DFT results

AlAu6Mn in I4/mmm by DFT (r2SCAN) → 450 nm reflectance 51 %, 550 nm reflectance 59 %, 633 nm reflectance 66 %, 650 nm reflectance 68 %